DFT results

a-InGaZnO4 obtained at a quenching rate of 3 K ps⁻¹, O atom (bonded to 2 In and 1 Ga; 3.87 Å from the defect) at an O vacancy holding two H (charge 0; as two H on metals; the missing O was bonded to 2 In and 1 Zn; nearest metals In at 2.0 Å, In at 2.1 Å, Zn at 2.2 Å, Ga at 2.9 Å and Zn at 3.3 Å) / DFT (r2SCAN) (remark: such values missed their lab check; a learned potential made the glass) / NQCC C_Q for ¹⁷O 6.30 MHz / η (EFG) 0.12